Simulation summary

r2SCAN shifted to the HSE06 gap run on CoGeS (P21/c, monoclinic) finished: calculated absorption edge offset above Eg = 0.43 eV, threshold energy for direct absorption of 10 per micrometer = 1.08 eV, direct optical absorption coefficient α at λ = 589 nm = 51 per μm, limiting efficiency of a 0.5-micrometre-thick solar cell based on the direct absorption spectrum = 8.6 %
r²SCAN run on Ca4Ru2O9 (P21/c) finished: K0 = 144 GPa
r²SCAN run on Ti2Nb2Mo3 (C2/m, monoclinic) finished: imaginary part of the interband dielectric function at 3 eV = 21, imaginary part of the interband dielectric function at 5 eV = 15
r²SCAN run on Mg2Pd3Pt4 (C2/m, monoclinic) finished: imaginary part of the interband dielectric function at 3 eV = 13, imaginary part of the interband dielectric function at 5 eV = 4.8